When VTl₂I₄Cl₂ [C2/m] is calculated with r2SCAN+U+rVV10, the V atomic magnetic moment μ(V) is 1.05 μB and the Cl atomic magnetic moment μ(Cl) is -0.06 μB.

When RuP3O9 [P21/c] is calculated with DFT-r2SCAN, the Ru atomic magnetic moment μ(Ru) is 0.64 μB.

We ran r2SCAN+rVV10 on PuRb₂Br₄F₂ [C2/m] and found that its Pu atomic magnetic moment μ(Pu) is 3.48 μB.

We ran r2SCAN+rVV10 on the potassium cerium thorium sulfide K₄Ce₃ThS₈ [R3̄m] and found that its Ce atomic magnetic moment μ(Ce) is 1.06 μB and its Th atomic magnetic moment μ(Th) is 0.04 μB.

When the rubidium sodium chromium fluoride Rb₂NaCrF₆ [Fm3̄m] is calculated with r2SCAN+U, the Cr atomic magnetic moment μ(Cr) is 2.41 μB.

When MnNiSn intermetallic [F4̄3m] is calculated with DFT-r2SCAN, the Mn atomic magnetic moment μ(Mn) is 3.83 μB, the Ni atomic magnetic moment μ(Ni) is 0.08 μB and the Sn atomic magnetic moment μ(Sn) is -0.09 μB.

When TiCoCu intermetallic [I4mm] is calculated with DFT-r2SCAN, the Ti atomic magnetic moment μ(Ti) is -0.33 μB, the Co atomic magnetic moment μ(Co) is 1.30 μB and the Cu atomic magnetic moment μ(Cu) is -0.04 μB.

We ran r2SCAN+U on the cesium scandium vanadium fluoride CsScVF₆ [Imma] and found that its V atomic magnetic moment μ(V) is 2.25 μB.

We ran DFT-r2SCAN on CuBa₂PoO₆ [Fm3̄m] and found that its Cu atomic magnetic moment μ(Cu) is 0.75 μB and its O atomic magnetic moment μ(O) is 0.06 μB.

When C10H8N4O6V [P21] is calculated with r2SCAN+rVV10, the V atomic magnetic moment μ(V) is 0.62 μB.

We ran r2SCAN+rVV10 on MgUI6 [C2/c] and found that its U atomic magnetic moment μ(U) is 2.08 μB.

We ran DFT-r2SCAN on the cesium plutonium fluoride Cs₄PuF₇ [C2/m] and found that its Pu atomic magnetic moment μ(Pu) is 4.34 μB.

We ran DFT-r2SCAN on MnAuAl₂ intermetallic [P4/mmm] and found that its Mn atomic magnetic moment μ(Mn) is 3.42 μB and its Al atomic magnetic moment μ(Al) is -0.09 μB.

When the lanthanum technetium oxide La₆TcO₁₂ [R3̄] is calculated with DFT-r2SCAN, the Tc atomic magnetic moment μ(Tc) is 0.56 μB.

We ran r2SCAN+U on the barium cerium niobium oxide Ba₂CeNbO₆ [I4/m] and found that its Ce atomic magnetic moment μ(Ce) is 0.93 μB.

When Nb4Fe2N [Fd-3m] is calculated with DFT-r2SCAN, the Fe atomic magnetic moment μ(Fe) is 2.53 μB.

We ran DFT-r2SCAN on YTiGa [P4/nmm] and found that its Y atomic magnetic moment μ(Y) is 0.23 μB, its Ti atomic magnetic moment μ(Ti) is 1.14 μB and its Ga atomic magnetic moment μ(Ga) is -0.07 μB.

When Sc14HfAl [Amm2] is calculated with DFT-r2SCAN, the Hf atomic magnetic moment μ(Hf) is 0.06 μB.

We ran r2SCAN+rVV10 on C₁₂H₂₂CoO₆ [P1̄] and found that its Co atomic magnetic moment μ(Co) is 2.57 μB.

When the rubidium thorium plutonium selenide Rb₃ThPu₂Se₆ [C2/m] is calculated with r2SCAN+rVV10, the Th atomic magnetic moment μ(Th) is 0.06 μB and the Pu atomic magnetic moment μ(Pu) is 5.14 μB.

When CrK₂Sb₂S₆ [C2/m] is calculated with r2SCAN+rVV10, the Cr atomic magnetic moment μ(Cr) is 2.64 μB and the Sb atomic magnetic moment μ(Sb) is -0.03 μB.

When the copper iron chromium sulfide CuFe₃Cr₈S₁₆ [R3m] is calculated with DFT-r2SCAN, the Cu atomic magnetic moment μ(Cu) is -0.10 μB.

When EuGa2O4 [Ama2] is calculated with DFT-r2SCAN, the Eu atomic magnetic moment μ(Eu) is 6.69 μB.

When the yttrium manganese ruthenium silicide Y₂MnRuSi₂ [P4̄m2] is calculated with DFT-r2SCAN, the Mn atomic magnetic moment μ(Mn) is 3.26 μB, the Ru atomic magnetic moment μ(Ru) is -0.03 μB and the Si atomic magnetic moment μ(Si) is -0.06 μB.